crystal  symmetry  theory  remark  BaO₂–SrO₂ mixing energy (I4/mmm endmembers as reference) [meV per atom]
barium strontium oxide (BaSrO₄)  Cmmm, #65  r2SCAN  doubtful: the cell and its end members may not have kept one structure  33.21